DFT results

[vdW-DF-cx] NbRu2Zn (Fm-3m, No. 225): elastic constant C44 = 121.1 GPa, Poisson's ratio (Hill average) = 0.335, longitudinal speed of sound in a polycrystal = 5.885 km/s, transverse speed of sound in a polycrystal = 2.929 km/s, elastic Debye temperature = 402.0 K
[r²SCAN] CaMgPb2P4 (I-4, No. 82): hole mass (harmonic mean over directions) = 0.335 m_e